Simulation summary

With LC-ωPBE-D3(BJ)/SMD//B3LYP-D4, we obtain for the aqueous cleavage of the Ga-O bond of Ga(OH)2(H2O)-OZn(OH)(H2O)2 (a cluster model of an oxide of In, Ga, Zn or Sn, such as IGZO or ITO) by HCl (3 further explicit waters, etchant at 1 mol/L, its parts already together, a path on which the metal first binds the new group) (remark: this method missed its lab check; the change with temperature is unreliable; the metal has fewer neighbors than in many solids, so may react far more easily than its film; the metal may hold too few waters; ωB97M-V's barriers on metals are below measured ones; forms with a further bridge, which can be much lower, were left out) a log10(k_Eyring/s⁻¹) per bond at 80 °C with 1 mol/L pre-associated etchant of 5.7.

Calculations on the aqueous cleavage of the Zr-N bond of ZrF3-NHZr(OH)3 (a cluster model of the oxidised surface of a nitride of Zr) by F⁻ (3 further explicit waters, etchant at 1 mol/L, a path on which the metal first binds the new group) with r²SCAN-D4/SMD//B3LYP-D4 (remark: this method missed its lab check; the change with temperature is unreliable; the metal has fewer neighbors than in many solids, so may react far more easily than its film; the metal may hold too few waters; ωB97M-V's barriers on metals are below measured ones; forms with a further bridge, which can be much lower, were left out) yield a log10 of the reaction rate per bond in 1/s from the Eyring equation at 80 °C with 1 M etchant of 2.3.